rev-vdW-DF2//r2SCAN+rVV10 predicts that the etch reaction 1/2 Ga2O3(s) + 3 HCl(g) + pyridine(g) → GaCl3(py)(g) + 1.5 H2O(g) (py = pyridine) of bulk Ga2O3 crystal (C2/m) (remark: only r2SCAN+rVV10 has a lab check's verdict) has an overall reaction energy per atom removed of -1.62 eV. ωB97M-V//r2SCAN+rVV10 gives the etch reaction ZnO(s) + 2 CH3OH(g) → Zn(OCH3)2(g) + H2O(g) of bulk ZnO crystal (P63mc) (remark: only r2SCAN+rVV10 has a lab check's verdict) an overall reaction energy per atom removed of 2.21 eV. HSE06-D3(BJ)//r2SCAN+rVV10 gives the reaction Hf* + 4 F* + 3 CH4(g) → Hf vacancy + HfF(CH3)3(g) + 3 HF(g) at a top Hf atom (originally bonded to 6 F) on HfF4(100) (1.52 nm² cell) (remark: r2SCAN+rVV10 missed its lab check on which materials etch) an overall reaction energy per atom removed of 10.08 eV. HSE06-D3(BJ)//r2SCAN+rVV10 predicts that the reaction In* + 3 HCl(g) + 2 NH3(g) → In vacancy holding 3 H + InCl3(NH3)2(g) at a top In atom (originally bonded to 5 O) on adsorbate-free In2O3(111) (bixbyite) (1.78 nm² cell) (remark: not checked against measurements) has an overall reaction energy per atom removed of -3.65 eV. RPBE//r2SCAN+rVV10 predicts that the reaction Al* + 3 F* + 2 H2(g) → Al vacancy + AlH2F(g) + 2 HF(g) at a top Al atom (originally bonded to 5 F) on amorphous AlF3 (1.39 nm² cell) (remark: r2SCAN+rVV10 missed its lab check on which materials etch; one site of one small amorphous model) has an overall reaction energy per atom removed of 5.52 eV. r2SCAN+rVV10 predicts that the reaction Hf* + 4 F* + CO(g) → Hf vacancy + HfF4(CO)(g) at a top Hf atom (originally bonded to 6 F) on HfF4 surface with (100) orientation (1.52 nm² cell) (remark: not checked against measurements) has an overall reaction energy per atom removed of 3.28 eV. ωB97M-V//r2SCAN+rVV10 gives the etch reaction 1/2 Al2O3(s) + 3 CF3COOH(g) → Al(CF3COO)3(g) + 1.5 H2O(g) of bulk Al2O3 crystal (R-3c) (remark: only r2SCAN+rVV10 has a lab check's verdict) an overall reaction energy per atom removed of 0.93 eV. RPBE//r2SCAN+rVV10 predicts that the reaction Al* + 3 F* + 2 HCOOH(g) → Al vacancy + AlF(HCOO)2(g) + 2 HF(g) at a top Al atom (originally bonded to 4 F and 2 O) on amorphous AlOF (in a rebuilt form of the surface, 1.39 nm² cell) (remark: r2SCAN+rVV10 missed its lab check on which materials etch; one site of one small amorphous model) has an overall reaction energy per atom removed of 3.15 eV. rev-vdW-DF2//r2SCAN+rVV10 predicts that the reaction Co* + 2 HCl(g) + 2 PMe3(g) → CoCl2(PMe3)2(g) + H2(g) at the added Co atom (originally bonded to 3 Co) on adatom on Co(0001) (1.31 nm² cell) (remark: not checked against measurements; another spin state is close in energy) has an overall reaction energy per atom removed of -2.44 eV. RPBE//r2SCAN+rVV10 gives the reaction Sc* + 3 F* + 2 H(Me2amd)(g) → Sc vacancy + ScF(Me2amd)2(g) + 2 HF(g) (Me2amd = N,N'-dimethylacetamidinate) at a top Sc atom (originally bonded to 5 F) on fivefold site of ScF3(100) (1.62 nm² cell) (remark: r2SCAN+rVV10 missed its lab check on which materials etch; the vacancy's form may be peculiar to r2SCAN+rVV10) an overall reaction energy per atom removed of 5.48 eV. r2SCAN+rVV10 gives the reaction Zn* + 2 F* + 2 Hacac(g) → Zn(acac)2(g) + 2 HF(g) at the added Zn atom (originally bonded to 5 F) on ZnF2(110) slab with one more ZnF2 unit (1.65 nm² cell) (remark: this method missed its lab check on which materials etch) an overall reaction energy per atom removed of 1.46 eV. r2SCAN+rVV10 predicts that the reaction Y* + 3 F* + Sn(acac)2(g) → Y vacancy + YF2(acac)(g) + SnF(acac)(g) at a top Y atom (originally bonded to 8 F) on YF3 surface with (010) orientation (1.66 nm² cell) (remark: this method missed its lab check on which materials etch) has an overall reaction energy per atom removed of 5.52 eV. r2SCAN+rVV10 gives the etch reaction SnF4(s) + 3 HCl(g) → SnFCl3(g) + 3 HF(g) of bulk SnF4 (I4/mmm) an overall reaction energy per atom removed of 0.99 eV. HSE06-D3(BJ)//r2SCAN+rVV10 predicts that the reaction Zr* + 4 F* + 3 CH4(g) → Zr vacancy + ZrF(CH3)3(g) + 3 HF(g) at a top Zr atom (originally bonded to 6 F) on β-ZrF4 (-111) surface (1.80 nm² cell) (remark: r2SCAN+rVV10 missed its lab check on which materials etch) has an overall reaction energy per atom removed of 9.48 eV. ωB97M-V//r2SCAN+rVV10 predicts that the reaction Hf* + 4 F* + 2 HI(g) → Hf vacancy + HfF2I2(g) + 2 HF(g) at a top Hf atom (originally bonded to 5 F and 1 O) on a-HfO2 with an areal fluorine density of 6.7×10¹⁴ cm⁻² (1.19 nm² cell) (remark: r2SCAN+rVV10 missed its lab check on which materials etch; one patch of a glass that a learned potential made; the surface is metastable, as it has a lower form) has an overall reaction energy per atom removed of 5.15 eV. ωB97M-V//r2SCAN+rVV10 predicts that the reaction Hf* + 4 F* + 2 PMe3(g) → Hf vacancy + HfF4(PMe3)2(g) at a top Hf atom (originally bonded to already come out onto the surface, 6.3 Å from its site, and has 6 F) on fluorinated monoclinic HfO2(-111), with 18.3 F per nm² (in a rebuilt form of the surface, 1.31 nm² cell) (remark: not checked against measurements; the surface has many rebuilt forms, and lower ones may exist; the surface is metastable, as it has a lower form) has an overall reaction energy per atom removed of 1.26 eV. HSE06-D3(BJ)//r2SCAN+rVV10 predicts that the reaction Ga* + 3 F* + 3 Al(CH3)3(g) → Ga vacancy + Ga(CH3)3(g) + 3 AlF(CH3)2(g) at a top Ga atom (originally bonded to 5 F) on GaF3(01-12) at its fivefold site (2.01 nm² cell) (remark: r2SCAN+rVV10 missed its lab check on which materials etch) has an overall reaction energy per atom removed of 0.81 eV. HSE06-D3(BJ)//r2SCAN+rVV10 predicts that the etch reaction CoCl2(s) + HCOOH(g) → CoCl(HCOO)(g) + HCl(g) of bulk CoCl2 crystal (R-3m) (remark: only r2SCAN+rVV10 has a lab check's verdict) has an overall reaction energy per atom removed of 2.60 eV. ωB97M-V//r2SCAN+rVV10 predicts that the reaction Ag* + Cl* + Hacac(g) → Ag vacancy + Ag(acac)(g) + HCl(g) at a top Ag atom (originally bonded to 4 Cl) on AgCl surface with (100) orientation (1.81 nm² cell) (remark: r2SCAN+rVV10 missed its lab check on which materials etch; the whole slab distorted, so it may not be the real surface) has an overall reaction energy per atom removed of 3.79 eV. HSE06-D3(BJ)//r2SCAN+rVV10 predicts that the reaction Mg* + 2 Cl* + N2H4(g) → Mg vacancy + MgCl2(N2H4)(g) at a top Mg atom (originally bonded to 5 Cl) on MgCl2 surface with (10-14) orientation (1.56 nm² cell) (remark: not checked against measurements) has an overall reaction energy per atom removed of 2.12 eV. RPBE//r2SCAN+rVV10 gives the reaction La* + 3 F* + Hhfac(g) → La vacancy + LaF2(hfac)(g) + HF(g) at a top La atom (originally bonded to 9 F) on LaF3 surface with (0001) orientation (1.33 nm² cell) (remark: r2SCAN+rVV10 missed its lab check on which materials etch) an overall reaction energy per atom removed of 2.72 eV. RPBE//r2SCAN+rVV10 predicts that the etch reaction MnO(s) + 2 Hacac(g) → Mn(acac)2(g) + H2O(g) of bulk MnO (R-3m) (remark: only r2SCAN+rVV10 has a lab check's verdict) has an overall reaction energy per atom removed of -0.30 eV.